AsMg3N (R-3c) | r²SCAN + spin-orbit coupling | SOC-corrected r2SCAN band gap: 2.00 eV
F8K5Tl (I-4) | r²SCAN + spin-orbit coupling | SOC-corrected r2SCAN band gap: 3.68 eV
RbLiCN2 (P2/c) | r²SCAN + spin-orbit coupling | SOC-corrected r2SCAN band gap: 3.88 eV
CeS4Sr2 (Pbam) | r²SCAN + spin-orbit coupling | SOC-corrected r2SCAN band gap: 1.24 eV
IrSe4Ta (Cm) | r²SCAN + spin-orbit coupling | SOC-corrected r2SCAN band gap: 0.43 eV
GeLa2N5Nb (Cmc21) | r²SCAN + spin-orbit coupling | SOC-corrected r2SCAN band gap: 0.88 eV
Cs3Sr2PaSe6 (C2/m) | r²SCAN + spin-orbit coupling | SOC-corrected r2SCAN band gap: 1.85 eV
RbSb2Se4 (P-1) | r²SCAN + spin-orbit coupling | SOC-corrected r2SCAN band gap: 1.22 eV
K2O6Pd2Zn (C2/m) | r²SCAN + spin-orbit coupling | SOC-corrected r2SCAN band gap: 1.76 eV
BeHgSe2 (I-42d) | r²SCAN + spin-orbit coupling | SOC-corrected r2SCAN band gap: 1.29 eV
F7GeRb3 (R-3m) | r²SCAN + spin-orbit coupling | SOC-corrected r2SCAN band gap: 5.24 eV
FHO3PRb (P21/c) | r²SCAN + spin-orbit coupling | SOC-corrected r2SCAN band gap: 6.02 eV